[HSE06@PBE] Cd5S3Se2 (Cm), (010) surface, 4.2 Å film: theoretical band gap = 2.88 eV